Computed values

According to HSE06@PBE, monoclinic GeSi$_2$N$_4$ (Pm, #6) (+3% uniaxial strain along [010], other dimensions held) has a calculated band gap of 4.72 eV. At the DFT-r2SCAN level, C36 Co$_2$Nb (+2.4% uniaxial strain along [1-100], other dimensions held) shows a calculated band gap of 0.00 eV. Measurements on unstrained Co2Nb (MgCu2 type, Fd-3m) find a band gap of 0 eV (a metal, no gap).